Calculated properties

compound  symmetry  system  theory  result
Pb7STe6  P-1, triclinic  Al substitutional on Pb (Al_Pb) (site 4 of 4), on 1 of 14 sublattice sites  PBEsol  substitution energy E_sub 0.41 eV
Os2AlInO8  P-1, triclinic  -  MACE-MPA-0 (machine-learned potential)  G_VRH 77.54 GPa; Young's modulus (Voigt–Reuss–Hill average) 204.4 GPa; maximum zone-centre phonon frequency ω_max of the modelled cell 670.2 cm⁻¹; mixing energy relative to OsAlO4 and OsInO4 in the P21/c structure 27.85 meV per atom; ν (Hill average) 0.318; speed of sound (longitudinal, polycrystalline) 5.993 km s⁻¹
At  -  Te at a substitutional site (Te_At) in a sheet, on 1 of 32 sublattice sites  r2SCAN  CBM depth below vacuum 5.69 eV
AuCu2  I41/amd  -  v2-sregTM  DOS within ~0.4 eV of E_F 0.283 states/eV per atom